Calculated properties

corundum (alumina), defect pair of a substitutional carbon impurity at the aluminum site and a substitutional calcium impurity at the aluminum site (CAl–CaAl), charge -3, C1 symmetry by HSE06 at r²SCAN's lattice -> shortest C–O bond length at the defect 1.400 Å
clean Cu(111), C atom (in CO; bonded to O, and to 3 Cu of the surface; one of 2 alike) of the adsorbed product of the step W(CO)5* → W(CO)4* + CO* (earlier: W(CO)6 dissociates at its bond to CO), coverage 1.14 per nm² by r²SCAN+rVV10 (remark: the product may have lower forms) -> length of the C–O bond 1.16 Å, closest C–Cu contact distance to the surface 2.03 Å, longest C–Cu bond length to the surface 2.04 Å, height h above the top non-H atom of the adsorbate-free slab 1.5 Å
hydroxylated monoclinic HfO₂(1̄11) surface (2.3 terminal OH/nm², 2.3 bridging OH/nm²), C atom (bonded to O and Cr; one of 5 alike) of intact adsorbed Cr(CO)6, coverage 0.76 per nm² by r²SCAN+rVV10 (remark: a bond of the surface opens) -> length of the C–O bond 1.16 Å, length of the C–Cr bond 1.87 Å, height h above the top non-H atom of the adsorbate-free slab 2.2 Å
cubic indium oxide, defect pair of a substitutional carbon impurity at the oxygen site and a substitutional fluorine impurity at the oxygen site (CO–FO), charge +1, C1 symmetry by r²SCAN -> C–O bond length at the defect 1.577 Å, average distance between the defect F atom and 2 neighboring In atoms 2.202 Å, net spin magnetic moment 0 μB